Computed values

MoPt5 in P-62m, hexagonal / EAM (force field) / single-crystal elastic constant C44: 31.91 GPa / Poisson's ratio (Voigt–Reuss–Hill average): 0.404 / polycrystalline longitudinal elastic wave velocity vl: 3.986 km s⁻¹ / polycrystalline shear wave velocity: 1.603 km s⁻¹ / θD from elastic constants: 217.4 K
TiWS2Se2 in P-3m1, at 6 GPa / rVV10 / average volume per atom: 18.4 Å³ per atom
WAs2 in C2/m, monoclinic, +1% uniaxial strain along [010] / hybrid DFT (HSE06) (remark: without LO-TO splitting) / highest optical phonon frequency at Γ: 317 cm⁻¹
PbNb2O6 in C2/m, +3% biaxial strain in the (001) plane / AM05 / lowest optical-branch frequency at the BZ center (negative for an imaginary mode): 58.72 cm⁻¹
Ti2NbMg in P4/mmm, tetragonal / SOGGA11 (remark: without LO-TO splitting) / highest optical phonon frequency at Γ: 250 cm⁻¹
Ir2Al3 in P-3m1, trigonal / DFT (r2SCAN) / heat of formation: -0.85 eV/atom
NaSrLaBr6 in P3, trigonal / MS2 (remark: doubtful: it includes the strain energy of another functional's geometry) / heat of formation: -2.16 eV/atom
La2PdCuGe2 in P-6m2, hexagonal / SevenNet-0 (machine-learned potential) / lowest optical-branch frequency at the BZ center (negative for an imaginary mode): 36.76 cm⁻¹
YRhC2 in Amm2, orthorhombic / DFT (LDA) (remark: doubtful) / average Fermi velocity: 3.562 10⁵ m/s
ordered Ba0.5Sr0.5PdAl2 in Amm2, orthorhombic / DFT (r2SCAN) / resistivity ρ at 300 K: 27.0 micro-ohm cm
Nb5Fe in Cmmm, orthorhombic, on the lattice of V5Fe / DFT (r2SCAN) / lowest optical-branch frequency at the BZ center (negative for an imaginary mode): 217.6 cm⁻¹
ZrNbWN3 in P-3m1, trigonal / DFT-PBEsol / heat of formation: -1.09 eV/atom